DFT results

Hg2CdSTe2 (Cm, no. 8), keeping the Hg2ZnSTe2 lattice
functional: r2SCAN
remark: doubtful: the gap is so narrow that the bands may be crossed or inverted
theoretical E_gap: 0.08 eV

LaPtBN (P4/nmm, no. 129)
functional: HSE06
theoretical E_gap: 0.00 eV
experimental value: band gap = 0 eV (a metal, no gap)

BaSrLa4Zn2O10 (I422, no. 97)
functional: r2SCAN
theoretical E_gap: 3.64 eV

K4OBrI (I4mm)
functional: HSE06
theoretical E_gap: 2.34 eV